HfTi2InB (space group P4/mmm)
functional: r²SCAN
formation energy from the elements: -0.46 eV/atom

AgMg2GaTe4 (space group I-42m, no. 121)
functional: r2SCAN+rVV10
formation energy from the elements: -0.65 eV/atom

Ca2B5 (space group C2/c, no. 15)
functional: r²SCAN
formation energy from the elements: -0.40 eV/atom

Hf3Cu4Sn2 (space group P-62m, no. 189)
functional: r²SCAN
formation energy from the elements: -0.21 eV/atom

SrMgAg4Ga2 (space group R-3m)
functional: r²SCAN
formation energy from the elements: -0.17 eV/atom

MgHg2S3 (space group Imm2)
functional: r2SCAN+rVV10
formation energy from the elements: -0.67 eV/atom

In5Ga2Sn4 (space group P2/m)
functional: r²SCAN
formation energy from the elements: 0.13 eV/atom

LaRuGa2 (space group P2_1/m, no. 11)
functional: r²SCAN
formation energy from the elements: -0.62 eV/atom

Ta10TeSe3 (space group P4mm)
functional: r2SCAN+rVV10
formation energy from the elements: -0.40 eV/atom

Cu19Ge16 (space group P1, no. 1)
functional: r²SCAN
formation energy from the elements: 0.11 eV/atom

Sr4PtAg (space group P4/mmm, no. 123)
functional: r²SCAN
formation energy from the elements: -0.40 eV/atom

MgPd9In2 (space group P4/mmm, no. 123)
functional: r²SCAN
formation energy from the elements: -0.47 eV/atom

TiV3O8 (space group P1)
functional: r2SCAN+U
formation energy from the elements: -2.65 eV/atom

GaSnF5 (space group C2/c, no. 15)
functional: r²SCAN
formation energy from the elements: -2.67 eV/atom

LaPd5Si2 (space group Immm, no. 71)
functional: r²SCAN
formation energy from the elements: -0.82 eV/atom

Ag15Al4Sn (space group P4/mmm, no. 123)
functional: r²SCAN
formation energy from the elements: 0.00 eV/atom

Ca2PN3 (space group Cmce, no. 64)
functional: r²SCAN
formation energy from the elements: -1.33 eV/atom

C4H16Fe3N4Se4 (space group C2/c, no. 15)
functional: r2SCAN+rVV10
formation energy from the elements: -0.28 eV/atom

Rb3Ba2NpO6 (space group C2/m, no. 12)
functional: r2SCAN+U
formation energy from the elements: -2.58 eV/atom

K3NaCe2O6 (space group C2/m, no. 12)
functional: r²SCAN
formation energy from the elements: -2.66 eV/atom

Sr2CaSnO (space group P4/mmm, no. 123)
functional: r2SCAN+rVV10
formation energy from the elements: -1.75 eV/atom

KErCl4 (space group C2/c)
functional: r2SCAN+rVV10
formation energy from the elements: -2.56 eV/atom

Bi3O2(AsO4)2 (space group P-1)
functional: r²SCAN
formation energy from the elements: -1.30 eV/atom

Co3TeO8 (space group C2/c)
functional: r2SCAN+U+rVV10
formation energy from the elements: -1.00 eV/atom